GGA-PBEsol predicts that orthorhombic Ca3Sn5 [Cmcm] has a volume of 27.1 Å³ per atom. GGA-PBEsol gives Y2FeC2 [C2/m] a volume of 15.1 Å³ per atom.